First-principles data

Calculations on P63mc InN containing 2.0×10²¹ cm⁻³ of O_N substitutional defects (6.25% of N sites) (neutral dopant in a 3m configuration, repeated periodically, cell clamped at the dopant-free r2SCAN lattice) with r²SCAN (remark: not checked against measurements) yield an average O nearest-neighbor distance of 2.221 Å, a minimum nearest-neighbour distance of O of 2.217 Å, a max. O NN distance of 2.234 Å, a deviation of the oxygen position from the ideal site of 0.02 Å and an average first-nearest-neighbor (1NN) distance at the host site prior to substitution of 2.163 Å.